Relaxed structures from a DFT study of interstitial H near the interface of SiO2 on Si0.75Ge0.25(110) strained to Si

They can include metastable forms and reference structures, such as a clean host or a free molecule. Learned potentials proposed many of the starting structures, and made any amorphous part.

A periodic cell (Ge24H7O73Si128, charge -1), relaxed in r2SCAN:
232
Lattice="10.8886 0 0 0 11.5491 0 -0.1192 0.8476 31.2664" pbc="T T T"
Si 1.491 0.328 0.624
Si 7.939 2.165 0.631
Si 1.507 4.103 0.551
Si 7.965 6.08 0.635
Si 2.861 6.044 0.681
Si 1.461 7.906 0.656
Si 2.725 9.888 0.708
Si 6.632 0.221 0.846
Si 2.898 2.208 0.772
Si 6.68 4.135 0.829
Si 6.712 8.04 0.847
Si 8.075 9.94 0.809
Si 0.004 0.313 2.509
Si 9.488 2.205 2.458
Si 0.018 4.119 2.459
Si 9.494 6.024 2.464
Ge 0.009 7.955 2.568
Si 9.54 9.933 2.621
Si 4.025 6.049 2.713
Si 3.984 9.912 2.698
Si 5.348 0.252 2.772
Si 4.041 2.184 2.787
Ge 5.402 4.123 2.801
Ge 5.39 7.998 2.795
Si 8.194 2.192 4.495
Si 1.27 4.157 4.505
Si 8.198 6.04 4.494
Si 1.218 0.282 4.561
Si 6.793 0.304 4.599
Ge 2.609 2.201 4.648
Si 6.864 4.116 4.642
Si 2.655 6.045 4.599
Si 1.295 7.946 4.603
Ge 2.628 9.91 4.634
Ge 8.182 9.91 4.6
Si 6.829 7.948 4.666
Si 5.454 0.248 6.531
Si 10.804 0.296 6.513
Ge 10.829 4.102 6.497
Si 5.468 4.156 6.529
Si 4.079 6.05 6.492
Si 9.506 6.078 6.459
Si 10.854 7.98 6.538
Ge 4.082 2.209 6.589
Ge 9.328 2.174 6.629
Si 5.438 7.974 6.564
Si 4.077 9.895 6.55
Si 9.522 9.9 6.571
Ge 1.347 0.264 8.444
Ge 8.125 6.07 8.407
Si 2.701 2.22 8.529
Si 1.341 4.112 8.454
Si 6.733 4.162 8.479
Ge 2.714 6.057 8.462
Si 1.329 7.996 8.464
Si 6.751 8.005 8.525
Si 2.733 9.869 8.49
Si 8.15 9.886 8.485
Si 6.753 11.752 8.469
Si 7.909 2.187 8.814
H 7.054 2.183 10.208
Si 9.595 2.187 10.434
Si 0.038 4.1 10.407
Si 4.05 6.101 10.439
Ge 9.547 6.052 10.391
Si 0.013 8.017 10.427
Si 9.52 9.908 10.408
Si 0.015 11.805 10.438
Ge 5.386 11.788 10.434
Si 4.023 2.202 10.455
Ge 5.392 4.156 10.45
Si 5.419 7.989 10.476
Si 4.01 9.853 10.474
Si 8.137 2.193 12.274
Si 2.691 2.186 12.388
Si 1.337 4.109 12.363
Si 6.785 4.095 12.389
Ge 2.672 6.08 12.371
Ge 8.137 6.051 12.382
Si 1.292 8.02 12.417
Si 6.751 7.993 12.425
Si 2.706 9.884 12.433
Ge 8.165 9.901 12.383
Si 1.363 11.797 12.371
Si 6.779 11.834 12.378
Ge 9.494 2.22 14.245
Si 4.07 2.171 14.298
Si 0.006 4.142 14.299
Si 5.443 4.073 14.32
Ge 4.116 6.07 14.334
Si 9.532 6.058 14.308
Ge 0.013 11.795 14.349
Si 5.436 11.824 14.314
Si -0.038 7.982 14.363
Si 5.443 8.034 14.396
Si 4.047 9.917 14.392
Si 9.489 9.873 14.375
Si 1.462 4.1 16.152
Ge 8.087 6.05 16.205
Si 2.785 2.168 16.256
Ge 8.212 2.193 16.286
Si 6.747 4.088 16.267
Si 2.738 6.034 16.265
Si 8.088 9.914 16.266
Si 1.358 11.849 16.334
Si 6.762 11.831 16.257
Ge 1.315 7.973 16.362
Si 6.707 8.02 16.391
Si 2.72 9.924 16.378
Si 0.199 4.193 18.072
Si 9.527 5.939 18.062
Si 4.116 2.181 18.212
Si 9.673 2.326 18.192
Si 5.449 4.108 18.233
Si 4.042 5.991 18.205
Si 9.419 9.974 18.174
Si 5.458 11.799 18.211
Si 10.674 7.976 18.254
Si -0.022 11.815 18.265
Si 5.299 7.946 18.363
Si 4.01 9.974 18.381
H 3.195 2.171 19.39
O 8.652 2.754 19.422
O 8.615 5.507 19.378
O 1.053 4.34 19.497
O 6.438 11.74 19.542
O 6.395 4.104 19.596
O 3.112 5.997 19.569
O 8.534 10.108 19.57
O 0.865 11.586 19.64
O 6.11 7.677 19.802
O 3.139 10.271 19.769
Si 7.972 4.131 19.946
Si 1.919 5.345 20.432
Si 0.287 7.929 20.533
Si 7.431 10.867 20.465
Si 1.785 10.649 20.588
O 1.018 6.551 21.021
O 1.088 9.256 21.019
H 9.856 7.965 21.194
Si 6.116 8.198 21.325
O 6.653 9.725 21.314
O 8.25 4.142 21.515
O 8.092 11.9 21.521
O 2.518 4.52 21.676
O 4.634 8.225 22
O 1.986 11.468 21.96
O 6.992 7.222 22.302
O 3.123 2.111 22.601
O 4.973 3.999 22.589
Si 3.376 3.703 22.743
Si 7.714 0.843 23.012
O 6.622 2.026 23.021
Si 8.735 4.61 22.96
O 9.196 6.17 23.028
Si 2.106 0.987 23.163
O 9.985 3.728 23.449
Si 8.108 7.286 23.491
O 0.729 1.7 23.638
Si 6.1 3.427 23.619
Si 4.453 8.345 23.606
O 8.426 8.88 23.664
O 9.051 1.283 23.778
O 7.029 11.177 23.796
O 7.389 4.381 23.857
O 3.21 9.286 23.982
Si 10.23 2.3 24.179
O 4.128 6.87 24.217
O 5.826 8.935 24.248
O 2.946 4.073 24.271
Si 7.235 9.722 24.416
O 2.698 11.785 24.475
H 0.368 9.224 24.844
O 0.79 10.085 24.826
Si 2.39 10.272 24.974
O 5.348 3.28 25.057
O 7.828 6.865 25.053
Si 3.899 3.81 25.565
O 10.14 2.549 25.785
Si 3.617 6.708 25.75
O 2.013 6.97 25.846
O 7.597 9.927 25.978
O 10.297 7.176 26.113
O 9.089 4.899 26.331
O 4.008 5.245 26.32
Si 8.818 6.493 26.285
H 6.689 0.718 26.488
O 3.254 2.694 26.518
O 2.862 10.022 26.509
O 4.38 7.856 26.58
Si 0.811 7.045 26.926
Si 9.47 3.451 26.953
Si 6.774 10.9 27
O 5.306 10.292 27.181
Si 4.074 9.282 27.286
O 8.128 2.812 27.608
O 8.149 7.056 27.637
O 1.37 1.32 27.789
Si 2.648 2.289 27.949
O 0.876 5.762 27.876
O 1.016 8.313 27.889
O 10.477 3.593 28.215
O 7.479 10.884 28.453
O 9.864 12.039 28.548
O 2.177 3.641 28.714
O 9.688 9.439 28.703
O 3.741 1.492 28.838
Si 0.794 4.473 28.827
O 3.857 8.895 28.844
O 7.382 4.964 28.902
Si 7.449 3.365 28.978
Si 7.428 6.562 28.993
Si 0.538 12.136 28.963
O 5.924 2.855 29.053
O 5.921 7.16 29.071
Si 0.361 9.193 29.06
O 1.115 10.627 29.119
Si 8.937 10.821 29.099
Si 4.804 2.074 29.911
Si 4.768 7.998 29.852
O 8.302 2.918 30.292
O 8.318 6.988 30.29
O 0.662 1.343 30.39
O 0.552 4.883 30.37
O 0.481 8.523 30.52
O 3.782 6.988 30.648
O 8.87 10.907 30.703
O 5.532 0.915 30.766
H 3.549 10.752 30.833
O 3.998 3.058 30.908
O 5.519 9.011 30.857
H 5.599 5.033 30.967

A periodic cell (Ge24H7O73Si128, charge -1), relaxed in r2SCAN:
232
Lattice="10.8886 0 0 0 11.5491 0 -0.1192 0.8476 31.2664" pbc="T T T"
Si 1.509 4.104 0.548
Si 1.492 0.329 0.622
Si 7.937 2.166 0.624
Si 7.969 6.08 0.633
Si 2.863 6.045 0.68
Si 1.462 7.906 0.657
Si 2.727 9.888 0.705
Si 6.634 0.221 0.847
Si 2.9 2.209 0.772
Si 6.682 4.138 0.832
Si 6.715 8.039 0.844
Si 8.076 9.94 0.808
Si 9.496 2.209 2.44
Si 0.006 0.311 2.507
Si 0.021 4.126 2.456
Si 9.495 6.029 2.465
Ge 0.012 7.957 2.57
Si 9.541 9.932 2.621
Si 4.028 6.052 2.711
Si 3.993 9.908 2.691
Si 5.35 0.252 2.777
Si 4.044 2.186 2.787
Ge 5.404 4.127 2.807
Ge 5.399 7.998 2.793
Si 8.161 2.202 4.446
Si 1.243 0.273 4.544
Si 1.283 4.163 4.495
Si 8.203 6.046 4.497
Si 6.787 0.295 4.613
Ge 2.616 2.204 4.65
Si 2.663 6.054 4.6
Si 1.295 7.949 4.607
Ge 2.644 9.901 4.629
Ge 8.188 9.91 4.604
Si 6.852 4.135 4.66
Si 6.828 7.952 4.672
Ge 9.471 2.154 6.449
Si -0.024 0.242 6.514
Si 5.447 0.256 6.55
Ge -0.023 4.147 6.502
Si 4.083 6.058 6.494
Si 9.498 6.091 6.47
Ge 4.082 2.219 6.592
Si 5.47 4.163 6.564
Si -0.023 7.983 6.552
Si 5.436 7.983 6.57
Si 4.071 9.904 6.56
Si 9.515 9.893 6.584
Si 8.1 2.161 8.393
Ge 8.133 6.053 8.433
Si 6.785 0.244 8.467
Ge 1.314 0.283 8.509
Si 2.702 2.215 8.528
Si 1.361 4.117 8.477
Si 6.79 4.09 8.499
Ge 2.724 6.069 8.466
Si 1.34 8.015 8.483
Si 6.76 8 8.525
Si 2.728 9.9 8.503
Si 8.154 9.894 8.508
Si 10.761 0.433 10.443
Si 9.281 2.488 10.394
H 8.301 3.81 10.376
Si 0.044 4.14 10.41
Si 4.08 6.08 10.43
Ge 9.575 6.097 10.399
Si 0.011 8.072 10.432
Si 9.541 9.974 10.413
Ge 5.416 11.818 10.444
Si 4.008 2.2 10.466
Ge 5.419 4.114 10.456
Si 5.43 7.987 10.477
Si 4.038 9.869 10.469
Si 1.318 11.815 12.321
Si 2.679 2.178 12.399
Si 8.106 2.163 12.393
Si 1.344 4.108 12.357
Si 6.785 4.082 12.413
Ge 8.144 6.04 12.374
Ge 2.683 6.08 12.361
Si 1.312 8.037 12.402
Si 6.755 7.983 12.432
Si 2.702 9.922 12.418
Ge 8.17 9.891 12.375
Si 6.77 11.811 12.423
Si 4.059 2.175 14.305
Ge 9.524 2.2 14.285
Si 0.007 4.146 14.292
Si 5.42 4.085 14.326
Ge 4.1 6.079 14.344
Si 9.531 6.062 14.306
Ge 0.03 11.774 14.342
Si 5.41 11.82 14.333
Si -0.027 7.98 14.352
Si 5.432 8.04 14.395
Si 4.026 9.919 14.393
Si 9.488 9.866 14.371
Si 1.454 4.098 16.154
Ge 8.083 6.052 16.202
Si 2.775 2.165 16.26
Ge 8.201 2.197 16.3
Si 6.737 4.094 16.264
Si 2.724 6.037 16.273
Si 8.085 9.91 16.263
Si 1.355 11.842 16.338
Si 6.758 11.827 16.262
Ge 1.302 7.972 16.368
Si 6.699 8.02 16.388
Si 2.712 9.915 16.385
Si 0.191 4.193 18.074
Si 9.517 5.937 18.063
Si 4.111 2.179 18.211
Si 9.666 2.325 18.202
Si 5.444 4.106 18.232
Si 4.036 5.989 18.207
Si 9.412 9.972 18.175
Si 5.452 11.796 18.215
Si 10.662 7.974 18.257
Si -0.029 11.811 18.265
Si 5.295 7.944 18.363
Si 4.006 9.969 18.383
H 3.194 2.169 19.392
O 8.655 2.751 19.44
O 8.607 5.503 19.379
O 1.049 4.341 19.497
O 6.428 11.741 19.55
O 6.389 4.096 19.596
O 3.113 5.994 19.576
O 8.524 10.108 19.569
O 0.859 11.584 19.64
O 6.109 7.674 19.801
O 3.134 10.264 19.771
Si 7.964 4.128 19.95
Si 1.916 5.344 20.434
Si 0.281 7.926 20.534
Si 7.423 10.866 20.467
Si 1.779 10.646 20.587
O 1.016 6.552 21.023
O 1.079 9.256 21.021
H 9.85 7.959 21.197
Si 6.114 8.194 21.323
O 6.649 9.722 21.317
O 8.231 4.148 21.521
O 8.088 11.896 21.524
O 2.512 4.517 21.68
O 4.633 8.219 22
O 1.983 11.466 21.96
O 6.991 7.22 22.302
O 3.121 2.109 22.604
O 4.969 3.998 22.593
Si 3.372 3.701 22.745
Si 7.71 0.841 23.014
O 6.62 2.025 23.022
Si 8.728 4.608 22.963
O 9.194 6.167 23.033
Si 2.103 0.984 23.162
O 9.979 3.722 23.445
Si 8.107 7.285 23.491
O 0.725 1.697 23.637
Si 6.097 3.425 23.621
Si 4.452 8.341 23.605
O 8.424 8.879 23.663
O 9.047 1.278 23.783
O 7.022 11.176 23.799
O 7.386 4.378 23.866
O 3.209 9.282 23.981
Si 10.226 2.297 24.177
O 4.128 6.867 24.218
O 5.824 8.932 24.249
O 2.943 4.07 24.274
Si 7.233 9.72 24.416
O 2.693 11.781 24.475
H 0.373 9.212 24.82
O 0.789 10.076 24.828
Si 2.388 10.268 24.972
O 5.344 3.275 25.059
O 7.826 6.866 25.054
Si 3.897 3.808 25.567
O 10.141 2.549 25.784
Si 3.617 6.705 25.752
O 2.013 6.969 25.848
O 7.596 9.925 25.979
O 10.297 7.175 26.115
O 9.088 4.898 26.331
O 4.007 5.242 26.322
Si 8.818 6.493 26.284
O 3.254 2.692 26.522
O 2.861 10.02 26.508
H 6.689 12.266 26.492
O 4.379 7.853 26.584
Si 0.811 7.044 26.926
Si 9.47 3.451 26.95
Si 6.774 10.898 27
O 5.305 10.29 27.181
Si 4.073 9.281 27.285
O 8.128 2.811 27.606
O 8.149 7.054 27.638
O 1.369 1.318 27.79
O 0.877 5.761 27.878
O 1.016 8.312 27.892
Si 2.646 2.288 27.951
O 10.475 3.593 28.215
O 7.478 10.881 28.454
O 9.863 12.038 28.548
O 2.175 3.638 28.718
O 9.687 9.437 28.706
O 3.738 1.49 28.843
Si 0.792 4.471 28.827
O 3.857 8.896 28.844
O 7.375 4.962 28.9
Si 7.448 3.363 28.974
Si 7.428 6.56 28.992
Si 0.537 12.135 28.963
O 5.924 2.848 29.054
O 5.923 7.161 29.073
Si 0.361 9.192 29.061
O 1.113 10.626 29.122
Si 8.936 10.82 29.099
Si 4.803 2.072 29.913
Si 4.769 8 29.851
O 8.303 2.919 30.288
O 8.321 6.982 30.289
O 0.661 1.343 30.39
O 0.55 4.881 30.371
O 0.48 8.522 30.523
O 3.784 6.989 30.648
O 8.871 10.91 30.703
O 5.528 0.914 30.772
H 3.547 10.752 30.827
O 4 3.06 30.909
O 5.52 9.012 30.857
H 5.598 5.035 30.973

A periodic cell (Ge24H7O73Si128, net moment 1 μB), relaxed in r2SCAN:
232
Lattice="10.8886 0 0 0 11.5491 0 -0.1192 0.8476 31.2664" pbc="T T T"
Si 1.526 4.107 0.528
Si 1.511 0.33 0.598
Si 7.954 2.166 0.599
Si 7.986 6.082 0.62
Si 1.479 7.909 0.641
Si 2.879 6.047 0.662
Si 2.745 9.889 0.683
Si 6.651 0.223 0.834
Si 2.916 2.212 0.752
Si 6.702 4.138 0.821
Si 6.733 8.041 0.83
Si 8.093 9.942 0.795
Si 9.522 2.21 2.403
Si 0.043 4.128 2.435
Si 9.52 6.03 2.447
Si 0.03 0.311 2.485
Ge 0.038 7.958 2.561
Si 9.566 9.934 2.603
Si 4.047 6.056 2.693
Si 4.008 9.909 2.671
Si 5.364 0.253 2.763
Si 4.061 2.187 2.77
Ge 5.417 4.129 2.791
Ge 5.416 8.001 2.779
Si 8.181 2.198 4.394
Si 1.262 0.275 4.523
Si 1.308 4.168 4.471
Si 8.225 6.046 4.472
Si 6.806 0.296 4.594
Ge 2.634 2.206 4.632
Si 6.88 4.131 4.633
Si 2.691 6.055 4.586
Si 1.321 7.95 4.6
Si 6.86 7.952 4.645
Ge 2.669 9.906 4.617
Ge 8.211 9.914 4.581
Ge 9.491 2.172 6.395
Si 9.515 6.093 6.449
Si -0.015 0.247 6.487
Si 5.483 0.264 6.544
Si 5.497 4.149 6.537
Ge 0 4.157 6.473
Si 4.122 6.058 6.474
Si -0.007 7.984 6.538
Si 5.477 7.977 6.54
Si 4.122 9.894 6.533
Ge 4.101 2.214 6.577
Si 9.531 9.895 6.563
Ge 1.401 0.244 8.427
Si 8.144 2.195 8.356
Si 1.384 4.132 8.44
Ge 2.762 6.068 8.438
Ge 8.14 6.069 8.408
Si 6.811 0.271 8.482
Si 2.721 2.223 8.515
Si 6.796 4.107 8.482
Si 1.355 7.997 8.466
Si 6.761 8.01 8.515
Si 2.784 9.853 8.47
Si 8.161 9.9 8.481
Si 9.773 2.198 9.999
Si 0.062 4.145 10.363
Ge 5.425 4.118 10.448
Si 4.085 6.085 10.422
Ge 9.544 6.067 10.394
Si 0.023 8.024 10.424
Si 9.515 9.907 10.404
Si 0.035 11.778 10.388
Ge 5.413 11.821 10.438
Si 4.015 2.202 10.459
Si 5.439 7.987 10.474
Si 4.044 9.863 10.465
H 8.745 2.183 11.315
Si 2.679 2.186 12.392
Si 1.316 4.096 12.354
Ge 8.135 6.047 12.389
Ge 2.675 6.062 12.351
Si 1.302 8.016 12.407
Si 6.741 7.988 12.437
Si 2.704 9.897 12.418
Ge 8.163 9.898 12.386
Si 1.342 11.808 12.358
Si 6.706 4.144 12.46
Si 6.694 11.772 12.456
Si 7.886 2.18 12.669
Si 4.034 2.168 14.317
Si -0.005 4.152 14.3
Si 9.517 6.061 14.318
Ge 0.004 11.771 14.35
Ge 9.515 2.212 14.356
Si 5.371 4.093 14.37
Ge 4.056 6.083 14.362
Si -0.037 7.975 14.361
Si 5.413 8.029 14.401
Si 3.987 9.894 14.42
Si 9.474 9.859 14.379
Si 5.36 11.794 14.369
Si 1.43 4.097 16.17
Ge 8.066 6.048 16.211
Si 2.747 2.162 16.27
Si 6.718 4.091 16.286
Si 2.691 6.041 16.294
Si 8.069 9.904 16.269
Si 1.33 11.838 16.349
Si 6.736 11.817 16.277
Ge 8.178 2.188 16.357
Ge 1.263 7.966 16.397
Si 6.682 8.013 16.394
Si 2.675 9.902 16.404
Si 0.17 4.19 18.096
Si 9.493 5.933 18.08
Si 4.084 2.172 18.22
Si 9.651 2.319 18.25
Si 5.415 4.101 18.25
Si 4.016 5.992 18.222
Si 9.389 9.966 18.188
Si 5.428 11.792 18.23
Si 10.632 7.968 18.286
Si -0.049 11.802 18.285
Si 5.285 7.939 18.373
Si 3.989 9.96 18.394
H 3.161 2.16 19.395
O 8.562 5.497 19.375
O 8.642 2.749 19.483
O 1.045 4.342 19.504
O 6.362 4.074 19.606
O 3.087 6.013 19.582
O 8.489 10.108 19.567
O 0.858 11.566 19.64
O 6.404 11.748 19.559
O 6.102 7.676 19.803
O 3.125 10.248 19.781
Si 7.934 4.126 19.974
Si 1.906 5.344 20.451
Si 7.4 10.871 20.48
Si 0.265 7.922 20.564
Si 1.775 10.638 20.603
O 0.994 6.542 21.04
O 1.071 9.25 21.036
H 9.832 7.964 21.22
Si 6.105 8.193 21.332
O 6.625 9.726 21.321
O 8.197 4.176 21.539
O 8.079 11.899 21.524
O 2.521 4.515 21.681
O 4.623 8.209 22.001
O 1.987 11.47 21.96
O 6.994 7.223 22.299
O 3.134 2.11 22.601
O 4.978 4.005 22.601
Si 3.382 3.702 22.751
Si 7.713 0.846 23.02
O 6.632 2.037 23.027
Si 8.724 4.618 22.978
O 9.196 6.175 23.04
Si 2.113 0.989 23.164
O 9.978 3.721 23.428
Si 8.108 7.295 23.492
O 0.736 1.707 23.627
Si 6.104 3.432 23.634
Si 4.447 8.341 23.608
O 8.421 8.89 23.657
O 9.06 1.272 23.776
O 7.019 11.184 23.801
O 7.392 4.384 23.892
O 3.203 9.281 23.98
Si 10.234 2.299 24.167
O 4.134 6.866 24.222
O 5.821 8.938 24.241
O 2.947 4.07 24.278
Si 7.229 9.726 24.415
O 2.7 11.783 24.475
O 0.786 10.091 24.826
H 0.357 9.234 24.856
Si 2.386 10.271 24.973
O 5.347 3.275 25.067
O 7.829 6.88 25.055
Si 3.901 3.811 25.572
O 10.151 2.557 25.772
Si 3.624 6.708 25.756
O 2.021 6.975 25.847
O 7.593 9.927 25.978
O 10.307 7.188 26.108
O 9.105 4.909 26.32
O 4.01 5.244 26.328
Si 8.83 6.502 26.277
H 6.698 0.725 26.494
O 3.258 2.693 26.524
O 2.858 10.019 26.508
O 4.388 7.858 26.584
Si 9.479 3.458 26.936
Si 0.818 7.047 26.921
Si 6.773 10.904 26.998
O 5.301 10.304 27.178
Si 4.076 9.287 27.281
O 8.132 2.82 27.583
O 8.165 7.058 27.635
O 1.373 1.315 27.783
Si 2.649 2.286 27.949
O 0.881 5.759 27.867
O 1.025 8.308 27.896
O 10.477 3.592 28.208
O 7.478 10.879 28.454
O 9.866 12.037 28.535
O 2.176 3.634 28.722
O 9.69 9.434 28.698
O 3.737 1.487 28.847
Si 0.795 4.471 28.817
O 3.865 8.902 28.843
O 7.377 4.965 28.896
O 5.932 2.844 29.035
Si 7.453 3.365 28.952
Si 7.441 6.563 28.982
Si 0.538 12.134 28.952
O 5.939 7.17 29.067
Si 0.363 9.191 29.057
O 1.115 10.626 29.124
Si 8.94 10.818 29.086
Si 4.783 8.005 29.84
Si 4.815 2.072 29.9
O 8.309 2.916 30.266
O 8.337 6.98 30.28
O 0.662 1.344 30.381
O 0.555 4.886 30.362
O 0.48 8.525 30.523
O 3.804 6.989 30.639
O 8.887 10.912 30.694
O 5.541 0.916 30.765
H 3.573 10.751 30.812
O 4.025 3.066 30.903
O 5.531 9.016 30.854
H 5.61 5.041 30.969

A periodic cell (Ge24H7O73Si128, net moment 1 μB), relaxed in r2SCAN:
232
Lattice="10.8886 0 0 0 11.5491 0 -0.1192 0.8476 31.2664" pbc="T T T"
Si 1.509 4.104 0.539
Si 1.493 0.329 0.61
Si 7.934 2.165 0.618
Si 7.968 6.081 0.625
Si 1.463 7.907 0.646
Si 2.863 6.045 0.67
Si 2.726 9.888 0.695
Si 6.634 0.22 0.841
Si 2.9 2.209 0.763
Si 6.683 4.138 0.824
Si 6.715 8.04 0.836
Si 8.076 9.94 0.798
Si 9.496 2.208 2.436
Si 0.02 4.127 2.448
Si 0.006 0.309 2.497
Si 9.494 6.03 2.459
Ge 0.013 7.957 2.562
Si 9.541 9.931 2.612
Si 4.029 6.053 2.703
Si 3.991 9.908 2.682
Si 5.349 0.251 2.771
Si 4.046 2.185 2.779
Ge 5.403 4.127 2.797
Ge 5.398 7.998 2.786
Si 8.158 2.199 4.44
Si 1.244 0.271 4.53
Si 1.285 4.162 4.483
Si 8.2 6.048 4.489
Si 6.787 0.292 4.605
Ge 2.614 2.202 4.637
Si 6.853 4.135 4.648
Si 2.663 6.053 4.59
Si 1.295 7.948 4.6
Ge 2.646 9.9 4.622
Ge 8.188 9.908 4.594
Si 6.824 7.953 4.666
Ge 9.474 2.162 6.442
Si 10.857 0.242 6.496
Si 5.452 0.259 6.543
Ge -0.02 4.151 6.488
Si 5.459 4.159 6.541
Si 4.076 6.058 6.488
Si 9.497 6.089 6.461
Si -0.023 7.98 6.545
Ge 4.078 2.213 6.579
Si 5.434 7.98 6.568
Si 4.071 9.906 6.557
Si 9.514 9.89 6.574
Si 8.101 2.163 8.393
Ge 8.133 6.045 8.425
Si 6.78 0.243 8.473
Ge 1.327 0.291 8.475
Si 2.712 2.225 8.524
Si 1.357 4.116 8.462
Si 6.772 4.088 8.468
Ge 2.729 6.064 8.468
Si 1.337 8.008 8.477
Si 6.753 7.992 8.523
Si 2.729 9.89 8.503
Si 8.145 9.888 8.491
Si 10.827 0.322 10.44
Si 9.372 2.36 10.389
H 8.406 3.656 10.42
Si 0.05 4.13 10.406
Si 4.088 6.078 10.428
Ge 9.569 6.085 10.398
Si 0.019 8.058 10.431
Si 9.506 9.938 10.413
Ge 5.41 11.815 10.443
Si 4.014 2.202 10.465
Ge 5.435 4.112 10.457
Si 5.431 7.985 10.476
Si 4.034 9.866 10.468
Si 2.688 2.189 12.401
Si 8.11 2.159 12.395
Si 1.341 4.108 12.365
Si 6.78 4.077 12.434
Ge 8.145 6.033 12.381
Ge 2.689 6.075 12.356
Si 1.309 8.03 12.407
Si 6.748 7.975 12.433
Si 2.701 9.912 12.415
Ge 8.162 9.884 12.39
Si 1.33 11.824 12.356
Si 6.764 11.806 12.416
Si 4.058 2.174 14.315
Ge 9.53 2.207 14.29
Si 5.415 4.083 14.343
Si 0.01 4.152 14.302
Ge 4.095 6.077 14.346
Si 9.529 6.062 14.313
Si 5.413 11.823 14.338
Si -0.025 7.978 14.359
Si 5.428 8.037 14.395
Si 4.024 9.921 14.393
Si 9.488 9.863 14.379
Ge 0.024 11.774 14.361
Si 1.455 4.099 16.163
Ge 8.08 6.055 16.206
Si 2.775 2.166 16.27
Ge 8.197 2.196 16.299
Si 6.736 4.096 16.276
Si 2.723 6.038 16.277
Si 8.084 9.909 16.268
Si 1.357 11.842 16.35
Si 6.757 11.826 16.265
Ge 1.301 7.972 16.376
Si 6.694 8.021 16.392
Si 2.713 9.917 16.388
Si 0.189 4.196 18.083
Si 9.516 5.941 18.067
Si 4.111 2.18 18.221
Si 9.666 2.327 18.205
Si 5.439 4.109 18.247
Si 4.033 5.993 18.215
Si 9.411 9.97 18.182
Si 5.453 11.798 18.221
Si 10.664 7.975 18.266
Si -0.033 11.811 18.276
Si 5.294 7.945 18.372
Si 4.007 9.971 18.39
H 3.187 2.165 19.396
O 8.637 2.755 19.423
O 8.596 5.506 19.372
O 1.049 4.343 19.5
O 6.436 11.744 19.544
O 6.383 4.102 19.607
O 3.1 6.004 19.571
O 8.521 10.106 19.57
O 0.859 11.583 19.643
O 6.109 7.677 19.802
O 3.131 10.269 19.768
Si 7.96 4.132 19.956
Si 1.914 5.346 20.442
Si 0.281 7.928 20.548
Si 7.424 10.869 20.473
Si 1.781 10.649 20.596
O 1.009 6.55 21.029
O 1.083 9.257 21.023
H 9.845 7.967 21.197
Si 6.112 8.197 21.329
O 6.642 9.726 21.313
O 8.252 4.147 21.519
O 8.091 11.9 21.522
O 2.52 4.518 21.677
O 4.63 8.22 21.999
O 1.988 11.472 21.961
O 6.994 7.223 22.3
O 3.128 2.112 22.6
O 4.975 4.002 22.591
Si 3.38 3.703 22.747
Si 7.716 0.846 23.015
O 6.627 2.031 23.018
Si 8.737 4.614 22.965
O 9.198 6.174 23.029
Si 2.11 0.99 23.166
O 9.988 3.729 23.449
Si 8.108 7.289 23.492
O 0.733 1.704 23.636
Si 6.103 3.43 23.621
Si 4.449 8.345 23.606
O 8.423 8.883 23.663
O 9.056 1.283 23.777
O 7.027 11.181 23.797
O 7.391 4.384 23.86
O 3.205 9.285 23.979
Si 10.233 2.301 24.177
O 4.13 6.87 24.218
O 5.823 8.938 24.243
O 2.948 4.073 24.274
Si 7.232 9.725 24.417
O 2.7 11.785 24.476
H 0.363 9.229 24.834
O 0.787 10.09 24.824
Si 2.387 10.272 24.972
O 5.351 3.28 25.058
O 7.827 6.868 25.053
Si 3.903 3.812 25.567
O 10.145 2.549 25.784
Si 3.62 6.708 25.752
O 2.017 6.971 25.849
O 7.59 9.929 25.98
O 10.3 7.177 26.113
O 9.09 4.899 26.329
O 4.012 5.245 26.323
Si 8.821 6.494 26.281
H 6.686 0.722 26.492
O 3.259 2.696 26.523
O 2.857 10.021 26.507
O 4.383 7.857 26.583
Si 9.472 3.452 26.947
Si 0.813 7.046 26.923
Si 6.768 10.903 27
O 5.3 10.298 27.187
Si 4.071 9.284 27.283
O 8.129 2.814 27.603
O 8.153 7.054 27.636
O 1.37 1.319 27.786
Si 2.647 2.29 27.947
O 0.877 5.764 27.878
O 1.017 8.312 27.892
O 10.474 3.593 28.215
O 7.474 10.887 28.455
O 9.862 12.041 28.543
O 2.174 3.638 28.72
O 9.684 9.438 28.703
O 3.735 1.491 28.845
Si 0.792 4.472 28.822
O 3.853 8.895 28.844
O 7.377 4.963 28.91
Si 7.451 3.364 28.971
Si 7.432 6.562 28.988
Si 0.536 12.136 28.956
O 5.928 2.847 29.056
O 5.927 7.163 29.076
Si 0.358 9.194 29.056
O 1.111 10.628 29.126
Si 8.934 10.822 29.091
Si 4.768 8 29.845
Si 4.804 2.073 29.908
O 8.305 2.918 30.288
O 8.324 6.985 30.287
O 0.658 1.345 30.386
O 0.548 4.882 30.368
O 0.475 8.524 30.521
O 3.787 6.986 30.646
O 8.874 10.912 30.699
O 5.524 0.913 30.773
H 3.554 10.752 30.824
O 4.006 3.062 30.91
O 5.512 9.012 30.86
H 5.591 5.036 30.972
